At the GGA-PBEsol level, the (110) surface of CaGeN2 (I-42d) (5.7 Å film) shows a CBM depth below vacuum of 2.64 eV. At the GGA-PBEsol level, the (0001) SnO₂ surface (No. 154) (film thickness 6.3 Å) shows a CBM depth below vacuum of 6.37 eV. Measurements on SnO2 (P42/mnm) find an electron affinity of 5 eV. According to PBEsol+D3(BJ), the (112̄0) Cd₂SSe surface (No. 156) (film thickness 8.6 Å) has a CBM depth below vacuum of 4.40 eV. According to r2SCAN+rVV10, a nanosheet of Ge₃Bi₃SbAs₂Se₁₂ (remark: doubtful) has a CBM depth below vacuum of 4.72 eV. According to rev-vdW-DF2, a nanosheet of Mo₂SeTe₃ (No. 31) (thickness of 2 layers) (remark: doubtful) has a CBM depth below vacuum of 3.91 eV. At the rev-vdW-DF2 level, a nanosheet of yellow TlI (thickness of 3 layers) shows a CBM depth below vacuum of 3.10 eV. In experiments on TlI (Cmcm), the electron affinity is 3 eV. According to HSE06@PBE, the (001) Ba₂SnO₄ surface (No. 139) (film thickness 6.7 Å) has a CBM depth below vacuum of 1.24 eV. At the vdW-DF-cx level, a nanosheet of BiSb₅Te₉ (No. 8) (thickness of 2 layers) shows a CBM depth below vacuum of 4.37 eV. According to PBE+D3, the (110) chalcopyrite MgSiAs₂ surface (film thickness 12.6 Å) has a CBM depth below vacuum of 4.26 eV. According to GGA-PBEsol, the (010) surface of In4P2AsSb (Cm) (4.3 Å film) has a CBM depth below vacuum of 3.62 eV. At the r2SCAN+D4 level, a nanosheet of Bi₂InSb₃Te₉ (No. 8) (layer number N = 1) (remark: doubtful) shows a CBM depth below vacuum of 4.59 eV. According to vdW-DF, a nanosheet of MoSeTe (No. 8) (thickness of 2 layers) (remark: doubtful) has a CBM depth below vacuum of 3.79 eV. According to HSE06@PBE, a sheet of 3R-MoS2 (R3m) (2 layers) (remark: doubtful) has a CBM depth below vacuum of 3.81 eV. Measurements on MoS2 (P63/mmc) find an electron affinity of 4 eV. According to HSE06@PBE, a nanosheet of Pb₄SSe₂Te (No. 8) (layer number N = 1) (remark: doubtful) has a CBM depth below vacuum of 3.12 eV. According to GGA-PBEsol, the (112̄0) MgCd₃ZnTe₅ surface (No. 160) (film thickness 6.8 Å) has a CBM depth below vacuum of 3.63 eV. At the PBE+D3(BJ) level, a nanosheet of TlGaSeTe (No. 156) (layer number N = 1) (remark: doubtful) shows a CBM depth below vacuum of 3.85 eV. At the DFT-LDA level, the (311) CaF₂ surface (No. 225) (film thickness 9.7 Å) shows a CBM depth below vacuum of 1.75 eV. At the PBE+D3 level, the (112̄0) Ga₂AlP₃ surface (No. 156) (film thickness 3.8 Å) shows a CBM depth below vacuum of 3.76 eV. At the GGA-PBEsol level, the (110) surface of zinc-blende CdS (F-43m) (14.4 Å film) shows a CBM depth below vacuum of 4.56 eV. Measurements on CdS (P63mc) find an electron affinity of 4.5 eV (approximate value). At the rev-vdW-DF2 level, a sheet of GeSb2Se2Te2 (R3m) (2 layers) (remark: doubtful) shows a CBM depth below vacuum of 5.73 eV. At the r2SCAN+rVV10 level, a nanosheet of beta-HfNBr (thickness of 3 layers) shows a CBM depth below vacuum of 4.24 eV. At the r²SCAN level, the (110) zinc-blende SiGe surface (15.9 Å thick hydrogen-passivated film) shows a CBM depth below vacuum of 3.45 eV. At the SCAN level, the (001) SnF₂ surface (No. 92) (film thickness 10.6 Å) shows a CBM depth below vacuum of 2.41 eV. At the r²SCAN level, the (112̄0) K₂CdZnBi₂ surface (No. 187) (film thickness 7.2 Å) shows a CBM depth below vacuum of 3.38 eV.